Calculated properties

manganese(IV) oxide in Pa-3 by derived from harmonic phonons (r2SCAN+U, with PBEsol+U's Born charges) → CV/V (r2SCAN+U, harmonic, T = 298 K) 3.35 MJ/(m³·K)